First-principles data

[r2SCAN+U] MgCo2F6 (R3): largest spin moment within a sphere = 2.65 μB
[r2SCAN+U] AlAs2Cu2GaO10 (P21): largest spin moment within a sphere = 0.74 μB, mean spin splitting in the top 1 eV of filled states = 0.008 eV, mean spin splitting in the bottom 1 eV of empty states = 0.001 eV, best other order less best altermagnet = 0.0 meV per magnetic atom